Computed values

Compound  Symmetry  Functional  Result
Pb₂AuI₇  #2  r²SCAN+rVV10  single-crystal elastic constant C45 1.7 GPa; single-crystal elastic constant C46 -2.2 GPa; single-crystal elastic constant C56 -1.8 GPa
CaRh₃ZnGa  #187  DFT (r2SCAN)  single-crystal elastic constant C11 177 GPa; single-crystal elastic constant C12 103 GPa; single-crystal elastic constant C13 105 GPa; single-crystal elastic constant C33 265 GPa; single-crystal elastic constant C44 63.5 GPa
Ni2PdSe4  P-1  DFT (r2SCAN)  single-crystal elastic constant C11 140 GPa; single-crystal elastic constant C12 69.0 GPa; single-crystal elastic constant C13 63.8 GPa; single-crystal elastic constant C22 135 GPa; single-crystal elastic constant C23 60.7 GPa; single-crystal elastic constant C33 96.0 GPa
MoMn₃B₄  #6  DFT (r2SCAN)  single-crystal elastic constant C11 463 GPa; single-crystal elastic constant C12 123 GPa; single-crystal elastic constant C13 136 GPa; single-crystal elastic constant C22 536 GPa; single-crystal elastic constant C23 134 GPa; single-crystal elastic constant C33 407 GPa
γ-BaAlF₅  #4  DFT (r2SCAN)  single-crystal elastic constant C46 3.6 GPa
Y₂AgTe  #63  r²SCAN+rVV10  single-crystal elastic constant C44 34.3 GPa; single-crystal elastic constant C55 65.0 GPa; single-crystal elastic constant C66 22.0 GPa
Cr3Ni2N  P4132  DFT (r2SCAN)  single-crystal elastic constant C11 276 GPa; single-crystal elastic constant C12 94.7 GPa; single-crystal elastic constant C44 121 GPa
MnWO₄  #14  r²SCAN+U  single-crystal elastic constant C11 206 GPa; single-crystal elastic constant C12 112 GPa; single-crystal elastic constant C13 109 GPa; single-crystal elastic constant C22 220 GPa; single-crystal elastic constant C23 144 GPa; single-crystal elastic constant C33 324 GPa
Mn₂FeB₂  #65  DFT (r2SCAN)  single-crystal elastic constant C11 436 GPa; single-crystal elastic constant C12 103 GPa; single-crystal elastic constant C13 138 GPa; single-crystal elastic constant C22 395 GPa; single-crystal elastic constant C23 114 GPa; single-crystal elastic constant C33 369 GPa
Y₂BiP  #166  r²SCAN+rVV10  single-crystal elastic constant C11 128 GPa; single-crystal elastic constant C12 38.7 GPa; single-crystal elastic constant C13 54.3 GPa; single-crystal elastic constant C33 124 GPa; single-crystal elastic constant C44 62.9 GPa; single-crystal elastic constant C14 18.5 GPa
MgMoO₄  #63  DFT (r2SCAN)  single-crystal elastic constant C11 195 GPa; single-crystal elastic constant C12 51.8 GPa; single-crystal elastic constant C13 36.3 GPa; single-crystal elastic constant C22 106 GPa; single-crystal elastic constant C23 28.7 GPa; single-crystal elastic constant C33 90.6 GPa
Zr₃PdAl₃Si₂  #189  DFT (r2SCAN)  single-crystal elastic constant C11 199 GPa; single-crystal elastic constant C12 106 GPa; single-crystal elastic constant C13 110 GPa; single-crystal elastic constant C33 216 GPa; single-crystal elastic constant C44 98.5 GPa
Ba₃Zn₂Sb₂As₂  #12  r²SCAN+rVV10  single-crystal elastic constant C11 72.5 GPa; single-crystal elastic constant C12 26.2 GPa; single-crystal elastic constant C13 19.7 GPa; single-crystal elastic constant C22 56.8 GPa; single-crystal elastic constant C23 33.6 GPa; single-crystal elastic constant C33 76.7 GPa
K₃Cu₈Te₂S₄  #12  DFT (r2SCAN)  single-crystal elastic constant C44 18.5 GPa; single-crystal elastic constant C55 19.8 GPa; single-crystal elastic constant C66 18.1 GPa; single-crystal elastic constant C15 6.5 GPa; single-crystal elastic constant C25 4.6 GPa; single-crystal elastic constant C35 5.4 GPa
La₂AgGa₄Al₃  #115  DFT (r2SCAN)  single-crystal elastic constant C11 119 GPa; single-crystal elastic constant C12 51.2 GPa; single-crystal elastic constant C13 54.3 GPa; single-crystal elastic constant C33 145 GPa; single-crystal elastic constant C44 48.3 GPa; single-crystal elastic constant C66 41.1 GPa
CoNi₂Cu₂  #164  DFT (r2SCAN)  single-crystal elastic constant C11 341 GPa; single-crystal elastic constant C12 155 GPa; single-crystal elastic constant C13 106 GPa; single-crystal elastic constant C33 349 GPa; single-crystal elastic constant C44 58.0 GPa; single-crystal elastic constant C14 -19.8 GPa